Simulation summary

[optPBE-vdW] NaAgGa2S4 [I-4, No. 82], V(Ga)^0 center (site 2 of 2), 32 atoms per supercell, pure elements as reference (remark: doubtful: it includes the strain energy of another functional's geometry): defect formation energy = 4.51 eV
[PET-MAD-S 1.6 (machine-learned potential)] YSc7N8 [Fm-3m, No. 225], V(N)^0 center (next to 5 Sc and 1 Y), 32 atoms per supercell, pure elements as reference: defect formation energy = 4.38 eV